Computed values

a single Ru adatom on monolayer h-BN under 3% of biaxial tension was studied in transition-state theory on PBEsol with r²SCAN+rVV10's prefactor (remark: the same calculation in r2SCAN+rVV10 missed its lab check on barriers), where its hopping rate per path in the easiest direction at 25 °C equals 200 s⁻¹, its hopping rate per path in the easiest direction at 100 °C equals 22000 s⁻¹, its hopping rate per path in the easiest direction at 250 °C equals 4.8e+06 s⁻¹ and its hopping rate per path in the easiest direction at 400 °C equals 9.5e+07 s⁻¹.

Within transition-state theory on r²SCAN+rVV10, a single Co adatom on the Al(111) surface alloy with 25 at.% Ge in the outermost layer (remark: not checked against measurements; the adatom is metastable, as it's lower once it enters or rearranges the surface; functionals disagree on its spin; the added element's arrangement is assumed) is found to have a hopping rate per path in the easiest direction at 25 °C of 4.3e+08 s⁻¹, a hopping rate per path in the easiest direction at 100 °C of 2.9e+09 s⁻¹, a hopping rate per path in the easiest direction at 250 °C of 2.6e+10 s⁻¹ and a hopping rate per path in the easiest direction at 400 °C of 8.8e+10 s⁻¹.

a single Ag adatom on two layers of pseudomorphic Ag on Pt(111) was studied in transition-state theory on r²SCAN+rVV10 with PBEsol's prefactor (remark: not checked against measurements; the slab's magnetism may be an artefact; the added element's arrangement is assumed; only a scale, as the barrier is under 3 kT), where its hopping rate per path in the easiest direction at 25 °C equals 2.9e+11 s⁻¹, its hopping rate per path in the easiest direction at 100 °C equals 3.9e+11 s⁻¹, its hopping rate per path in the easiest direction at 250 °C equals 5.5e+11 s⁻¹ and its hopping rate per path in the easiest direction at 400 °C equals 6.6e+11 s⁻¹.

a single Y adatom on Ru(0001), with a full layer of H in fcc hollows was studied in transition-state theory on RPBE with r²SCAN+rVV10's prefactor (remark: the same calculation in r2SCAN+rVV10 missed its lab check on barriers; the adatom is metastable, as it's lower once it enters or rearranges the surface), where its hopping rate per path in the easiest direction at 25 °C equals 310 s⁻¹, its hopping rate per path in the easiest direction at 100 °C equals 28000 s⁻¹, its hopping rate per path in the easiest direction at 250 °C equals 4.8e+06 s⁻¹ and its hopping rate per path in the easiest direction at 400 °C equals 8.3e+07 s⁻¹.

a single Sn adatom on monolayer 1T-HfS2 was studied in transition-state theory on PBEsol with r²SCAN+rVV10's prefactor (remark: the same calculation in r2SCAN+rVV10 missed its lab check on barriers), where its hopping rate per path in the easiest direction at 25 °C equals 110000 s⁻¹, its hopping rate per path in the easiest direction at 100 °C equals 3.4e+06 s⁻¹, its hopping rate per path in the easiest direction at 250 °C equals 1.8e+08 s⁻¹ and its hopping rate per path in the easiest direction at 400 °C equals 1.6e+09 s⁻¹.

an individual iridium adatom on the surface of monolayer 1T-ZrS2 was studied in transition-state theory on HSE06//r²SCAN+rVV10 (remark: the same calculation in r2SCAN+rVV10 missed its lab check on barriers; the prefactor is assumed, and may be tenfold off), where its hopping rate per path in the easiest direction at 25 °C equals 2900 s⁻¹, its hopping rate per path in the easiest direction at 100 °C equals 270000 s⁻¹, its hopping rate per path in the easiest direction at 250 °C equals 5.2e+07 s⁻¹ and its hopping rate per path in the easiest direction at 400 °C equals 1e+09 s⁻¹.

a single Ni adatom on Hf(0001) was studied in transition-state theory on r²SCAN+rVV10 with PBEsol's prefactor (remark: this method missed its lab check on barriers; the program warned about an electronic state; the slab's magnetism may be an artefact), where its hopping rate per path in the easiest direction at 25 °C equals 7.8e+08 s⁻¹, its hopping rate per path in the easiest direction at 100 °C equals 4.1e+09 s⁻¹, its hopping rate per path in the easiest direction at 250 °C equals 2.7e+10 s⁻¹ and its hopping rate per path in the easiest direction at 400 °C equals 7.7e+10 s⁻¹.

Within transition-state theory on HSE06//r²SCAN+rVV10 with r²SCAN+rVV10's prefactor, an isolated Pt adatom on H-passivated Si(111) with one H per top-layer Si atom (remark: the same calculation in r2SCAN+rVV10 missed its lab check on barriers; it lies within the top layers, so is no ordinary adatom; the saddle lies beneath the surface) is found to have a hopping rate per path in the easiest direction at 25 °C of 6300 s⁻¹, a hopping rate per path in the easiest direction at 100 °C of 350000 s⁻¹, a hopping rate per path in the easiest direction at 250 °C of 3.4e+07 s⁻¹ and a hopping rate per path in the easiest direction at 400 °C of 4.4e+08 s⁻¹.

a Ge adatom on bare GaAs(110) was studied in transition-state theory on HSE06//r²SCAN+rVV10 with r²SCAN+rVV10's prefactor (remark: the same calculation in r2SCAN+rVV10 missed its lab check on barriers), where its hopping rate per path in the easiest direction at 25 °C equals 64000 s⁻¹, its hopping rate per path in the easiest direction at 100 °C equals 2e+06 s⁻¹, its hopping rate per path in the easiest direction at 250 °C equals 1e+08 s⁻¹ and its hopping rate per path in the easiest direction at 400 °C equals 9.3e+08 s⁻¹.

a zirconium adatom on magnesium (0001) was studied in transition-state theory on r²SCAN+rVV10 (remark: this method missed its lab check on barriers; only a scale, as the barrier is under 3 kT), where its hopping rate per path in the easiest direction at 100 °C equals 8.4e+10 s⁻¹, its hopping rate per path in the easiest direction at 250 °C equals 1.8e+11 s⁻¹ and its hopping rate per path in the easiest direction at 400 °C equals 2.8e+11 s⁻¹.

Within transition-state theory on r²SCAN+rVV10, an isolated Al adatom on strained Cu(111) (in-plane εxx = εyy = −3%) (remark: not checked against measurements; only a scale, as the barrier is under 3 kT) is found to have a hopping rate per path in the easiest direction at 25 °C of 4.8e+11 s⁻¹, a hopping rate per path in the easiest direction at 100 °C of 6.7e+11 s⁻¹, a hopping rate per path in the easiest direction at 250 °C of 9.8e+11 s⁻¹ and a hopping rate per path in the easiest direction at 400 °C of 1.2e+12 s⁻¹.

Within transition-state theory on PBEsol, a single Zn adatom on 4H-SiC(0001) with one H bonded to each top Si atom (remark: the same calculation in r2SCAN+rVV10 missed its lab check on barriers; a barrier under about 0.01 eV isn't resolved; the prefactor is assumed, and may be tenfold off; only a scale, as the barrier is under 3 kT) is found to have a hopping rate per path in the easiest direction at 25 °C of 5.3e+12 s⁻¹, a hopping rate per path in the easiest direction at 100 °C of 6.9e+12 s⁻¹, a hopping rate per path in the easiest direction at 250 °C of 1e+13 s⁻¹ and a hopping rate per path in the easiest direction at 400 °C of 1.3e+13 s⁻¹.

a single O adatom on Ta(100) was studied in transition-state theory on r²SCAN+rVV10 (remark: this method missed its lab check on barriers), where its hopping rate per path in the easiest direction at 25 °C equals 350000 s⁻¹, its hopping rate per path in the easiest direction at 100 °C equals 8.8e+06 s⁻¹, its hopping rate per path in the easiest direction at 250 °C equals 3.5e+08 s⁻¹ and its hopping rate per path in the easiest direction at 400 °C equals 2.6e+09 s⁻¹.

a lead adatom on niobium (110) was studied in transition-state theory on r²SCAN+rVV10 (remark: this method missed its lab check on barriers), where its hopping rate per path in the easiest direction at 25 °C equals 1.1e+09 s⁻¹, its hopping rate per path in the easiest direction at 100 °C equals 4.1e+09 s⁻¹ and its hopping rate per path in the easiest direction at 250 °C equals 1.9e+10 s⁻¹.

a single Zn adatom on TiN(111), with a full layer of NH in the places of the next N was studied in transition-state theory on r²SCAN+rVV10 (remark: this method missed its lab check on barriers; an idealized termination; only a scale, as the barrier is under 3 kT), where its hopping rate per path in the easiest direction at 25 °C equals 3.8e+11 s⁻¹, its hopping rate per path in the easiest direction at 100 °C equals 4.3e+11 s⁻¹, its hopping rate per path in the easiest direction at 250 °C equals 4.8e+11 s⁻¹ and its hopping rate per path in the easiest direction at 400 °C equals 5.2e+11 s⁻¹.

an isolated Ag adatom on strained Rh(111) (in-plane εxx = εyy = −1.5%) was studied in transition-state theory on r²SCAN+rVV10 with PBEsol's prefactor (remark: not checked against measurements; the slab's magnetism may be an artefact; only a scale, as the barrier is under 3 kT), where its hopping rate per path in the easiest direction at 100 °C equals 1.1e+11 s⁻¹, its hopping rate per path in the easiest direction at 250 °C equals 2.2e+11 s⁻¹ and its hopping rate per path in the easiest direction at 400 °C equals 3.2e+11 s⁻¹.

Fe/β-Si3N4(0001) (single adatom, clean surface) was studied in transition-state theory on PBEsol with r²SCAN+rVV10's prefactor (remark: the same calculation in r2SCAN+rVV10 missed its lab check on barriers; the surface is metastable, as it has a lower form), where its hopping rate per path in the easiest direction at 25 °C equals 7e-17 s⁻¹, its hopping rate per path in the easiest direction at 100 °C equals 4.1e-11 s⁻¹, its hopping rate per path in the easiest direction at 250 °C equals 0.00016 s⁻¹ and its hopping rate per path in the easiest direction at 400 °C equals 0.69 s⁻¹.

a single Zr adatom on bare CoSi2(111), ending in a Si-Co-Si trilayer was studied in transition-state theory on RPBE with r²SCAN+rVV10's prefactor (remark: the same calculation in r2SCAN+rVV10 missed its lab check on barriers), where its hopping rate per path in the easiest direction at 25 °C equals 2.4e-14 s⁻¹, its hopping rate per path in the easiest direction at 100 °C equals 4.7e-09 s⁻¹, its hopping rate per path in the easiest direction at 250 °C equals 0.0050 s⁻¹ and its hopping rate per path in the easiest direction at 400 °C equals 11 s⁻¹.

Within transition-state theory on r²SCAN+rVV10 with RPBE's prefactor, a single Ta atom adsorbed on the Ni(111) surface at a biaxial tensile strain of 1.5% (remark: not checked against measurements) is found to have a hopping rate per path in the easiest direction at 25 °C of 5.2e+09 s⁻¹, a hopping rate per path in the easiest direction at 100 °C of 1.8e+10 s⁻¹ and a hopping rate per path in the easiest direction at 250 °C of 7.3e+10 s⁻¹.

Within transition-state theory on r²SCAN+rVV10 with PBEsol's prefactor, a gold adatom on tungsten (211) (remark: this method missed its lab check on barriers; the program warned about an electronic state; the slab's magnetism may be an artefact) is found to have a hopping rate per path in the easiest direction at 25 °C of 3.7e+06 s⁻¹, a hopping rate per path in the easiest direction at 100 °C of 4.2e+07 s⁻¹, a hopping rate per path in the easiest direction at 250 °C of 6.7e+08 s⁻¹ and a hopping rate per path in the easiest direction at 400 °C of 3.1e+09 s⁻¹.

Within transition-state theory on PBEsol with r²SCAN+rVV10's prefactor, a nitrogen adatom on rhenium (0001) (remark: the same calculation in r2SCAN+rVV10 missed its lab check on barriers) is found to have a hopping rate per path in the easiest direction at 25 °C of 240 s⁻¹, a hopping rate per path in the easiest direction at 100 °C of 32000 s⁻¹, a hopping rate per path in the easiest direction at 250 °C of 8.7e+06 s⁻¹ and a hopping rate per path in the easiest direction at 400 °C of 2e+08 s⁻¹.

a single W adatom on Ir(111) under 1.5% of biaxial compression was studied in transition-state theory on PBEsol with r²SCAN+rVV10's prefactor (remark: not checked against measurements), where its hopping rate per path in the easiest direction at 25 °C equals 37 s⁻¹, its hopping rate per path in the easiest direction at 100 °C equals 5700 s⁻¹, its hopping rate per path in the easiest direction at 250 °C equals 1.8e+06 s⁻¹ and its hopping rate per path in the easiest direction at 400 °C equals 4.4e+07 s⁻¹.

one Bi adatom on bare c-TaN(100) (distorted) was studied in transition-state theory on RPBE with rev-vdW-DF2's prefactor (remark: the same calculation in r2SCAN+rVV10 missed its lab check on barriers; a soft, vacancy-free slab, unlike the real crystal), where its hopping rate per path in the easiest direction at 25 °C equals 1.2e+07 s⁻¹, its hopping rate per path in the easiest direction at 100 °C equals 1.1e+08 s⁻¹, its hopping rate per path in the easiest direction at 250 °C equals 1.5e+09 s⁻¹ and its hopping rate per path in the easiest direction at 400 °C equals 6.2e+09 s⁻¹.

Within transition-state theory on r²SCAN+rVV10, a lone Bi adatom on otherwise adsorbate-free α-Al2O3(0001) (remark: this method missed its lab check on barriers) is found to have a hopping rate per path in the easiest direction at 25 °C of 57000 s⁻¹, a hopping rate per path in the easiest direction at 100 °C of 1.7e+06 s⁻¹, a hopping rate per path in the easiest direction at 250 °C of 7.7e+07 s⁻¹ and a hopping rate per path in the easiest direction at 400 °C of 6.5e+08 s⁻¹.

Within transition-state theory on RPBE, a single Pt atom adsorbed on the Co(0001) surface at a biaxial tensile strain of 1.5% (remark: not checked against measurements; only a scale, as the barrier is under 3 kT) is found to have a hopping rate per path in the easiest direction at 400 °C of 1e+11 s⁻¹.

a single Sn adatom on 1L-WS2 was studied in transition-state theory on rev-vdW-DF2 with r²SCAN+rVV10's prefactor (remark: the same calculation in r2SCAN+rVV10 missed its lab check on barriers), where its hopping rate per path in the easiest direction at 25 °C equals 2.3e+07 s⁻¹, its hopping rate per path in the easiest direction at 100 °C equals 2.1e+08 s⁻¹, its hopping rate per path in the easiest direction at 250 °C equals 2.5e+09 s⁻¹ and its hopping rate per path in the easiest direction at 400 °C equals 1e+10 s⁻¹.

Within transition-state theory on RPBE with r²SCAN+rVV10's prefactor, a single W adatom on the Mo(110) surface alloy with 25 at.% Pb in the outermost layer (remark: not checked against measurements; the adatom is metastable, as it's lower once it enters or rearranges the surface; the added element's arrangement is assumed) is found to have a hopping rate per path in the easiest direction at 25 °C of 3.6e-18 s⁻¹, a hopping rate per path in the easiest direction at 100 °C of 3.7e-12 s⁻¹, a hopping rate per path in the easiest direction at 250 °C of 2.7e-05 s⁻¹ and a hopping rate per path in the easiest direction at 400 °C of 0.17 s⁻¹.

Within transition-state theory on PBEsol with r²SCAN+rVV10's prefactor, an antimony adatom on gold (111) (remark: the same calculation in r2SCAN+rVV10 missed its lab check on barriers) is found to have a hopping rate per path in the easiest direction at 25 °C of 1.2e+09 s⁻¹, a hopping rate per path in the easiest direction at 100 °C of 5.5e+09 s⁻¹, a hopping rate per path in the easiest direction at 250 °C of 3.2e+10 s⁻¹ and a hopping rate per path in the easiest direction at 400 °C of 8.4e+10 s⁻¹.

Within transition-state theory on PBEsol, an antimony adatom on palladium (100) (remark: the same calculation in r2SCAN+rVV10 missed its lab check on barriers) is found to have a hopping rate per path in the easiest direction at 25 °C of 3.8e-09 s⁻¹, a hopping rate per path in the easiest direction at 100 °C of 6.1e-05 s⁻¹, a hopping rate per path in the easiest direction at 250 °C of 3.8 s⁻¹ and a hopping rate per path in the easiest direction at 400 °C of 1700 s⁻¹.

Pt₁ on 3% biaxially strained (tensile) monolayer WSe2 was studied in transition-state theory on PBEsol with r²SCAN+rVV10's prefactor (remark: the same calculation in r2SCAN+rVV10 missed its lab check on barriers), where its hopping rate per path in the easiest direction at 25 °C equals 0.094 s⁻¹, its hopping rate per path in the easiest direction at 100 °C equals 53 s⁻¹, its hopping rate per path in the easiest direction at 250 °C equals 71000 s⁻¹ and its hopping rate per path in the easiest direction at 400 °C equals 3.9e+06 s⁻¹.

Within transition-state theory on PBEsol, Y/graphene (single adatom) (remark: the same calculation in r2SCAN+rVV10 missed its lab check on barriers; assumes that the spin changes freely along the path; the prefactor is assumed, and may be tenfold off) is found to have a hopping rate per path in the easiest direction at 25 °C of 4.9e+06 s⁻¹, a hopping rate per path in the easiest direction at 100 °C of 1e+08 s⁻¹, a hopping rate per path in the easiest direction at 250 °C of 3.6e+09 s⁻¹ and a hopping rate per path in the easiest direction at 400 °C of 2.8e+10 s⁻¹.

an isolated Zr adatom on the clean (001) surface of tetragonal β-Mo2N-type W2N was studied in transition-state theory on rev-vdW-DF2 (remark: the same calculation in r2SCAN+rVV10 missed its lab check on barriers; the surface is metastable, as it has a lower form), where its hopping rate per path in the easiest direction at 25 °C equals 0.00029 s⁻¹, its hopping rate per path in the easiest direction at 100 °C equals 0.45 s⁻¹, its hopping rate per path in the easiest direction at 250 °C equals 2000 s⁻¹ and its hopping rate per path in the easiest direction at 400 °C equals 200000 s⁻¹.